Crystal; Method; Remark; Reaction energy with each species adsorbed separately [eV]
Si2H6(ads) → SiH3SiH2(ads) + H(ads) on Si-terminated NbSi2(10-12); r2SCAN+rVV10//rev-vdW-DF2; not checked against measurements; -1.20